Computed values

gas-phase protolysis MoO2Br2 + CH3CH(CH3)OH → MoO2(CH3CH(CH3)O)Br + HBr; PW6B95-D3(BJ)//ωB97X-D3(BJ) (remark: the same calculation in ωB97M-V missed its lab check on activation energies); enthalpy barrier at 298 K with respect to the free reactants on the singlet potential energy surface: 27.4 kJ/mol
gas-phase insertion of Ir(acac) into H2O to form IrH(acac)(OH), acac: acetylacetonate; r2SCAN-D4//ωB97X-D3(BJ) (remark: the same calculation in ωB97M-V missed its lab check on activation energies); enthalpy barrier at 298 K with respect to the free reactants on the singlet potential energy surface: -80.0 kJ/mol
gas-phase reaction Mo(cyclo[CH2CHCHCHCHCHCH])(CO)2 + Si(NH2)4 → MoH(cyclo[CH2CHCHCHCHCHCH])(NHSi(NH2)3)(CO)2, second reactant: a molecular model of an amino group; surface modeled: silicon nitride; PW6B95-D3(BJ)//ωB97X-D3(BJ) (remark: not checked against measurements); enthalpy barrier at 298 K with respect to the free reactants on the singlet potential energy surface: 25.7 kJ/mol
gas-phase reaction Ti(nPr)(OMe)3 → TiH(OMe)3 + propene; ωB97M-V//PBE0-D3(BJ) (remark: not checked against measurements); ΔH‡ (298 K), one step: 142.8 kJ/mol; Gibbs free energy of activation at 298 K and 1 bar (one step): 150 kJ/mol; Gibbs free energy of activation at 500 K and 1 bar (one step): 152 kJ/mol; Gibbs free energy of activation at 700 K and 1 bar (one step): 154 kJ/mol
the gas-phase reaction Al(tBu)3 → AlH(tBu)2 + Me2C=CH2; ωB97M(2)//PBE0-D3(BJ) (remark: the same calculation in ωB97M-V missed its lab check); ΔH‡ (298 K), one step: 130.5 kJ/mol
gas-phase reaction MoOCl4 + cyclo[OSiH2OSiH2OSiH2] → MoO(OSiH2OSiH2OSiH2Cl)Cl3, second reactant: a molecular model of a siloxane ring of three Si; surface modeled: silica; PBE0-D3(BJ)//ωB97X-D3(BJ) (remark: not checked against measurements); enthalpy barrier at 298 K with respect to the free reactants on the singlet potential energy surface: 61.7 kJ/mol
gas-phase reaction HfCl3(OMe) → HfHCl3 + HCHO; ωB97M-V//PBE0-D3(BJ) (remark: not checked against measurements; the saddle lies below the separated products); ΔH‡ (298 K), one step: 247.6 kJ/mol; Gibbs free energy of activation at 298 K and 1 bar (one step): 247 kJ/mol; Gibbs free energy of activation at 500 K and 1 bar (one step): 245 kJ/mol; Gibbs free energy of activation at 700 K and 1 bar (one step): 242 kJ/mol
gas-phase silylation SiHCl3 + SiHCl3 → Si2Cl6 + H2; PW6B95-D3(BJ)//ωB97X-D3(BJ) (remark: not checked against measurements); enthalpy barrier at 298 K with respect to the free reactants on the singlet potential energy surface: 280.9 kJ/mol
gas-phase conversion of SiH(CH3)3 to CH3SiH(CH3)SiH3 via silylation by SiH4 with release of CH4; PBE0-D3(BJ)//ωB97X-D3(BJ) (remark: not checked against measurements); enthalpy barrier at 298 K with respect to the free reactants on the singlet potential energy surface: 288.5 kJ/mol
gas-phase reaction ScCp3 + HF → ScCp2F + CpH; r2SCAN-D4//PBE0-D3(BJ) (remark: not checked against measurements; the reactants first form a complex; the barrier from the reactants' complex may be much higher); Δ‡H (one step, 298 K, from separated reactants): -70.7 kJ/mol
the gas-phase addition WOCl4 + H2 → WH(OH)Cl4; PW6B95-D3(BJ)//ωB97X-D3(BJ) (remark: not checked against measurements); enthalpy barrier at 298 K with respect to the free reactants on the singlet potential energy surface: 196.3 kJ/mol
ligand redistribution TaF5(g) + SiH2Cl2(g) → TaClF4(g) + SiH2ClF(g); PBE0-D3(BJ)//ωB97X-D3(BJ) (remark: not checked against measurements); enthalpy barrier at 298 K with respect to the free reactants on the singlet potential energy surface: 35.7 kJ/mol